First-principles data

1. Mg2Hg2Te3Se [Fmm2]: DFT-PBEsol volume 32.2 Å³ per atom
2. trigonal LuMn2O6 [P-31m]: DFT (r2SCAN) (remark: without LO-TO splitting) highest zone-center phonon frequency 701 cm⁻¹
3. orthorhombic MgCd2Se3 [Cmc21]: DFT (r2SCAN) formation energy -1.00 eV per atom
4. orthorhombic MoIn2SbO8 [Cmmm]: DFT (r2SCAN) (remark: not the ground state) net magnetic moment 0.08 μB per atom
5. rhombohedral Bi3AsTe6 [R3m]: MACE-MPA-0+D3(BJ) (machine-learned potential) bulk modulus 42 GPa
6. trigonal ordered In0.5Ga0.5Te [P3m1]: rVV10 formation energy -0.29 eV per atom
7. HfRuVN3 [Imm2], on the lattice of HfTiVN3: DFT-PBEsol net magnetic moment 0.17 μB per atom
8. tetragonal Zr2Sn [I4/mmm]: mBEEF density of states within about 0.2 eV of the Fermi level 0.590 states/eV per atom, mean Fermi velocity 2.902 10⁵ m/s
9. monoclinic Ca2SiO4 [P21/m]: DFT (LDA) (remark: doubtful) mean electron effective mass 0.47 electron masses
10. SrMgInZn [R3m]: DFT-PBEsol lowest optical phonon at the zone centre (negative if imaginary) 79.51 cm⁻¹
11. tetragonal ordered HgS0.25Se0.25Te0.5 [P-42m]: DFT (r2SCAN) density 7.695 g/cm³, mean distance to the nearest neighbour 2.676 Å, lattice constant a 6.327 Å, lattice constant c 6.300 Å, mean distance from Hg to its 4 nearest neighbours 2.738 Å
12. SrSF [C2/m]: DFT-PBEsol mean electron effective mass 2.12 electron masses
13. rhombohedral ordered PbGe0.5Sn0.5 [R-3m]: DFT-PBEsol formation energy 0.23 eV per atom
14. rhombohedral In3Al4As7 [R3m]: HISS+SOC volume 24.8 Å³ per atom
15. rhombohedral BiScO3 [R3c]: PET-OMAD-S (machine-learned potential) elastic constant C44 43.14 GPa, highest zone-centre vibration of the computed cell 641.8 cm⁻¹, Poisson's ratio (Hill average) 0.311, longitudinal speed of sound in a polycrystal 4.688 km/s, transverse speed of sound in a polycrystal 2.454 km/s, elastic Debye temperature 343.3 K
16. hexagonal Ti6HfAl [P-6m2], (0001) plane strained biaxially by +1%, remaining dimensions unchanged: hybrid DFT (HSE06) (remark: without LO-TO splitting) highest zone-center phonon frequency 273 cm⁻¹
17. monoclinic InAl2As2Sb [Pm]: hybrid DFT (HSE06) computed band gap 0.92 eV
18. Zr6Ti4CuAg [I4/mmm]: DFT-PBEsol density of states within about 0.4 eV of the Fermi level 1.132 states/eV per atom, shear modulus (Hill average) 38.99 GPa, Young's modulus (Hill average) 104.5 GPa, highest zone-centre vibration of the computed cell 229.8 cm⁻¹, energy of mixing from Zr3Ti2Ag and Zr3Ti2Cu in the P4/mmm structure 13.10 meV/atom, Poisson's ratio (Hill average) 0.341
19. triclinic V2O5 [P-1], uniaxial strain ∥ [100]: +1%: PET-OMat-S+D3(BJ) (machine-learned potential) lowest optical phonon at the zone centre (negative if imaginary) 70.15 cm⁻¹
20. Pd3NiSi2 [P-4m2]: SCAN+rVV10 computed band gap 0.00 eV
21. orthorhombic SrIrO3 [Imma]: DFT (r2SCAN) (remark: without LO-TO splitting) highest zone-center phonon frequency 674 cm⁻¹
22. orthorhombic AlBNP [Pmm2], uniaxial strain ∥ [001]: +1.2%: DFT (r2SCAN) computed band gap 0.00 eV
23. tetragonal Y2IrIn [P4/mmm]: AM05 formation energy -0.65 eV per atom
24. cubic RuCu2Ag [F-43m]: hybrid DFT (HSE06) computed band gap 0.00 eV